[DFT (PBE)] molybdenum ditelluride (MoTe2), 2D slab (remark: without LO-TO splitting): highest Γ-point phonon frequency = 276 cm^-1
[DFT (PBEsol)] strontium hafnate (SrHfO3) [P4/mbm, #127] (remark: without LO-TO splitting): highest Γ-point phonon frequency = 783 cm^-1
[DFT (PBE)] NiAs2 [Pa-3], on the lattice of PtAs2 (remark: without LO-TO splitting): highest Γ-point phonon frequency = 212 cm^-1
[MACE-MPA-0 (machine-learned potential)] Nb4CdAlC2 [P-6m2, #187] (remark: without LO-TO splitting): highest Γ-point phonon frequency = 525 cm^-1